Calculated properties

| compound | space group | system | theory | remark | result |
|---|---|---|---|---|---|
| α-Al2O3 | R-3c | vacancy of O, charge -2 | r2SCAN | leaves out electrons in basins with no nucleus | Al Bader charge (one atom, 1.1 Å from the defect center) 2.06 e; Al Bader charge (one atom, 1.8 Å from the defect center) 2.45 e; Al Bader charge (one atom, 1.9 Å from the defect center) 1.24 e; Al Bader charge (one atom, 2.0 Å from the defect center) 2.24 e; ⟨q_Bader⟩ over 2 O atoms at 2.6 Å from the defect centre -1.69 e; ⟨q_Bader⟩ over 4 O atoms at 2.7 Å from the defect centre -1.69 e |
| AlN (aluminum nitride) | - | H_i defect, in the q = -1 charge state | r2SCAN | - | ⟨q_Bader⟩ over 3 Al atoms at 1.7 Å from the defect centre 2.41 e; ⟨q_Bader⟩ over 6 N atoms at 2.3 Å from the defect centre -2.38 e; ⟨q_Bader⟩ over 3 Al atoms at 2.6 Å from the defect centre 2.40 e; ⟨q_Bader⟩ over 3 Al atoms at 3.6 Å from the defect centre 2.40 e |
| bare (110) face of RuAl | - | surface Al atom (bonded to 6 Ru and 4 Al, and to Mg of the adsorbate; 0.1 Å below the adsorbate-free surface's top heavy atom) beside reacted MgCp2 (split into C5H5Mg (on Al and Ru) and C5H5 (on Ru)), surface coverage 1.00 nm⁻² | r²SCAN on r²SCAN+rVV10 geometries | other products may be lower | atoms-in-molecules (AIM) charge on Al in the ground state 1.64 e; Bader charge of Al with the core hole (hole charge included) 0.16 e |